Compound, Space group, Case, Method, Computed band-gap energy [eV]
KNa2LaI6, R3, -, r²SCAN, 3.59
dehydroxylated pyrophyllite (Al2Si4O11), "P-1, no. 2", under biaxial strain of +2.25% in the (001) plane, GW (G₀W₀@PBEsol), 7.07
hexagonal InGaAlAs3, "P63mc, no. 186", -, HSE06, 0.94
tetragonal ZrMoRu, "I4mm, no. 107", in the ZrTaRu lattice, r²SCAN, 0.00